When the reaction CH3C* → CH3* + C* on Ru(10-15) is calculated with rev-vdW-DF2, the C···C distance in the TS, breaking bond is 2.02 Å, the imaginary frequency of the transition state (magnitude, rigid slab) is 386 1/cm, the net adsorbate charge at the transition state from Bader analysis is -0.66 e and the ZPE(TS) − ZPE(reactant state) is -0.06 eV.
When CHCHCCCHCHC(a) → CCHCHC(a) + CHCHC(a) on the iridium (211) surface is calculated with rev-vdW-DF2, the C···C distance in the TS, breaking bond is 1.97 Å, the imaginary frequency of the transition state (magnitude, rigid slab) is 556 1/cm, the net adsorbate charge at the transition state from Bader analysis is -1.06 e and the ZPE(TS) − ZPE(reactant state) is -0.09 eV.
When the surface reaction cyclo[C(CHC)CCHCHCH](a) → CCHCHCHCCHC(a) on the Rh(211) facet is calculated with rev-vdW-DF2, the C···C distance in the TS, breaking bond is 1.94 Å, the imaginary frequency of the transition state (magnitude, rigid slab) is 465 1/cm, the net adsorbate charge at the transition state from Bader analysis is -0.83 e and the ZPE(TS) − ZPE(reactant state) is -0.09 eV.
When CH3C(C)CH2(ads) → CH3CC(ads) + CH2(ads) on Al3Ta(110) with Al termination is calculated with rev-vdW-DF2, the C···C distance in the TS, breaking bond is 2.21 Å, the imaginary frequency of the transition state (magnitude, rigid slab) is 285 1/cm and the ZPE(TS) − ZPE(reactant state) is -0.08 eV.
When the splitting of C2H5* into CH3* and CH2* on the C54-TiSi2(111) surface with silicon as the outermost layer is calculated with rev-vdW-DF2, the C···C distance in the TS, breaking bond is 2.15 Å, the imaginary frequency of the transition state (magnitude, rigid slab) is 582 1/cm, the net adsorbate charge at the transition state from Bader analysis is -0.96 e and the ZPE(TS) − ZPE(reactant state) is -0.12 eV.
We ran rev-vdW-DF2 on scission of surface-bound CH3C into surface-bound CH3 and a carbon adatom on the Al/Ir termination of IrAl(110) and found that its C···C distance in the TS, breaking bond is 2.21 Å, its imaginary frequency of the transition state (magnitude, rigid slab) is 281 1/cm, its net adsorbate charge at the transition state from Bader analysis is -1.07 e and its ZPE(TS) − ZPE(reactant state) is -0.08 eV.
We ran rev-vdW-DF2 on the surface reaction CH3CCH2_ads → CH3_ads + CH2C_ads at the N/Ti-terminated (100) surface of TiN and found that its C···C distance in the TS, breaking bond is 2.13 Å, its imaginary frequency of the transition state (magnitude, rigid slab) is 417 1/cm, its net adsorbate charge at the transition state from Bader analysis is -0.58 e and its ZPE(TS) − ZPE(reactant state) is -0.07 eV.
When CH3CO(a) → CH3(a) + CO(a) on the molybdenum (110) surface is calculated with rev-vdW-DF2, the C···C distance in the TS, breaking bond is 2.18 Å, the imaginary frequency of the transition state (magnitude, rigid slab) is 445 1/cm, the net adsorbate charge at the transition state from Bader analysis is -1.27 e and the ZPE(TS) − ZPE(reactant state) is -0.10 eV.
When the reaction C2H2* → 2 CH* on Ni/Si-terminated NiSi(010) (axes b < a < c) is calculated with rev-vdW-DF2 (remark: the barrier may be too low, as DFT didn't follow the whole path), the C···C distance in the TS, breaking bond is 2.19 Å, the imaginary frequency of the transition state (magnitude, rigid slab) is 161 1/cm, the net adsorbate charge at the transition state from Bader analysis is -2.23 e and the ZPE(TS) − ZPE(reactant state) is -0.08 eV.
When the reaction CH2CCH* → CH2C* + CH* on Al-terminated θ-CuAl2(001) is calculated with rev-vdW-DF2, the C···C distance in the TS, breaking bond is 2.25 Å, the imaginary frequency of the transition state (magnitude, rigid slab) is 383 1/cm, the net adsorbate charge at the transition state from Bader analysis is -2.74 e and the ZPE(TS) − ZPE(reactant state) is -0.10 eV.
We ran rev-vdW-DF2 on the CHCHCHCC* → CHCHCH* + C2* step on the Si-terminated PtSi(011) surface, indexed with b < a < c and found that its C···C distance in the TS, breaking bond is 2.29 Å, its imaginary frequency of the transition state (magnitude, rigid slab) is 330 1/cm, its net adsorbate charge at the transition state from Bader analysis is -2.33 e and its ZPE(TS) − ZPE(reactant state) is -0.12 eV.
We ran rev-vdW-DF2 on the reaction CHCHCHC(C)CH* → CHCHCH* + CHCC* on Ni-terminated δ-Ni2Si(100) (axes b < a < c) and found that its C···C distance in the TS, breaking bond is 2.17 Å, its imaginary frequency of the transition state (magnitude, rigid slab) is 422 1/cm, its net adsorbate charge at the transition state from Bader analysis is -2.14 e and its ZPE(TS) − ZPE(reactant state) is -0.14 eV.